compound, space group, case, theory, longest distance from Sb to its first shell of neighbours [Å], strain normal to the (100) plane [%]
BiFe2SbO6, Cm, +2% biaxial strain in the (100) plane, PBE, 2.082, -0.411